Calculated properties

[DFT-PBE] Rb2LaLuS4 (C2/m): mh* (harmonic average over directions) = 0.668 m_e
[DFT-PBE] HZO (HfZrO4) (P-4m2): formation energy per atom = -3.49 eV atom⁻¹
[DFT-PBE] bismuth (Bi) (P6_3/mmc): total-energy difference E − E_R-3m = 137.1 meV atom⁻¹
[DFT-HSE06] ScSbSeTe2, sheet, -1.2% biaxial strain in its plane (remark: doubtful): ionization potential = 6.01 eV
[DFT-PBEsol] HgO2Pt (P2_1/c): lattice parameter a = 5.007 Å, lattice constant b = 4.463 Å, lattice parameter c = 5.416 Å, ρ_calc = 11.94 g/cm^3, mean nearest-neighbor separation = 2.031 Å, β (conventional cell) = 100.5 °
[DFT-PBEsol] PbSi2N4 (I-42d) (remark: doubtful): mh* (harmonic average over directions) = 2.089 m_e
[HSE06@PBE] Ge3S4Se2, ultrathin sheet (remark: doubtful): electron affinity χ = 5.34 eV
[PBE+D3(BJ)] SrCa3Zn2As4 (Amm2) (remark: doubtful: the gap is so narrow that the bands may be inverted): electron effective mass m* = 0.61 m_e